First-principles data

We ran LAK on r²SCAN geometries on an In atom (neighbours O at 2.08, 2.16, 2.20 and 2.44 Å; nearest metal Ga at 3.06 Å; 2.11 Å from the defect) with the most spin in its sphere at an O vacancy holding one H (charge 0; as H on metal; the missing O was bonded to 1 In and 2 Ga; nearest metals Ga at 1.7 Å, In at 2.1 Å, Ga at 2.4 Å, In at 3.0 Å and Ga at 3.6 Å) in amorphous In-Ga oxide (In:Ga = 1:2) (remark: not checked against measurements; a learned potential made the glass; it may ionize in a larger cell; the isotropic part lacks core polarization; this form is never the stable one in HSE06) and found that its a_iso(¹¹⁵In) is 6088 MHz, its ¹¹⁵In hyperfine coupling tensor principal component (smallest in magnitude) is 6004 MHz, its principal value of A(¹¹⁵In) with the second-largest magnitude is 6011 MHz and its largest-magnitude principal value of the ¹¹⁵In hyperfine tensor is 6251 MHz.
We ran r²SCAN on an In atom (neighbours O at 2.10, 2.12, 2.13, 2.16 and 2.18 Å; nearest metal In at 2.91 Å; 6.88 Å from the defect) at interstitial H (charge 0; as a hydroxyl; nearest metals Ga at 2.4 Å, Zn at 2.6 Å, In at 2.7 Å, Ga at 3.2 Å and Zn at 3.2 Å) in amorphous InGaZnO4 with a low mass density of 4.75 g cm⁻³ (remark: not checked against measurements; a learned potential made the glass; it may ionize in a larger cell; this method's Ga and In couplings were 30 to 70% too small in two measured radicals; the isotropic part lacks core polarization) and found that its a_iso(¹¹⁵In) is 105 MHz, its ¹¹⁵In hyperfine coupling tensor principal component (smallest in magnitude) is 104 MHz, its principal value of A(¹¹⁵In) with the second-largest magnitude is 104 MHz and its largest-magnitude principal value of the ¹¹⁵In hyperfine tensor is 106 MHz.